Simulation summary

We ran phonons alone in r2SCAN, at 300 K on Ca2LaGa4 (Immm) and found that its electron λ_mfp (300 K, r2SCAN, any SOC correction applied) is 4.5 nm and its ρph(300 K) is 57.77 μΩ cm. We ran the Boltzmann equation for a metal (on r2SCAN's electron-phonon coupling, with PBEsol's spin-orbit correction) on the Hf-Zr compound HfZr7 (Immm) and found that its electron λ_mfp (300 K, r2SCAN, any SOC correction applied) is 1.6 nm, its ρph(300 K) is 144.82 μΩ cm, its r2SCAN resistivity of a square wire of width 8 nm at 300 K, including any spin-orbit correction is 149.3 μΩ cm, its electron transport relaxation time τtr at 300 K (Drude model, r2SCAN, incl. any SOC correction) is 4.5 fs, its resistivity anisotropy ρ_max/ρ_min (r2SCAN, with any spin-orbit correction) is 1.27 and its r2SCAN electron-phonon resistivity at 300 K in the lowest-resistivity direction, including any SOC correction is 130.48 μΩ cm. We ran the Boltzmann equation for a metal (on r2SCAN's electron-phonon coupling, with PBEsol's spin-orbit correction) on hafnium niobium carbide (HfNb2C2) (Immm) and found that its electron λ_mfp (300 K, r2SCAN, any SOC correction applied) is 10.3 nm, its ρph(300 K) from r2SCAN with any SOC correction is 18.21 μΩ cm, its r2SCAN resistivity of a square wire of width 8 nm at 300 K, including any spin-orbit correction is 21.2 μΩ cm, its electron transport relaxation time τtr at 300 K (Drude model, r2SCAN, incl. any SOC correction) is 16.4 fs, its resistivity anisotropy ρ_max/ρ_min (r2SCAN, with any spin-orbit correction) is 4.44 and its r2SCAN electron-phonon resistivity at 300 K in the lowest-resistivity direction, including any SOC correction is 12.03 μΩ cm. We ran the Boltzmann equation for a metal (on r2SCAN's electron-phonon coupling, with PBEsol's spin-orbit correction) on Zr2SnGe3 (Pmma) and found that its electron λ_mfp (300 K, r2SCAN, any SOC correction applied) is 7.9 nm, its ρph(300 K) from r2SCAN with any SOC correction is 43.63 μΩ cm, its r2SCAN resistivity of a square wire of width 8 nm at 300 K, including any spin-orbit correction is 58.4 μΩ cm, its electron transport relaxation time τtr at 300 K (Drude model, r2SCAN, incl. any SOC correction) is 13.5 fs, its electrical resistivity anisotropy ratio (max/min) is 3.52 and its electron-phonon resistivity at 300 K along the direction of highest conductivity is 32.50 μΩ cm.